Computed values

Crystal, Method, Remark, Result
the gas-phase dissociative electron attachment e⁻ + Sn(NMe2)2 → Sn(NMe2)⁻ + NMe2, B2GP-PLYP-D3(BJ)//ωB97X-D3(BJ), not checked against measurements, thermochemical threshold energy at 0 K 1.99 eV
scission of surface-bound CH2C into surface-bound CH2 and a carbon adatom on the Al/Ni termination of NiAl(110), harmonic transition-state theory on optB88-vdW//rev-vdW-DF2, the same calculation in rev-vdW-DF2 missed its lab check on barriers, "log10 of the forward rate constant in s⁻¹ (200 °C) -4.3; log10 of the forward rate constant in s⁻¹ (300 °C) -1.3; log10 of the forward rate constant in s⁻¹ (400 °C) 0.8; log10 of the backward rate constant in s⁻¹ (300 °C, per site at unit coverages) 5.3"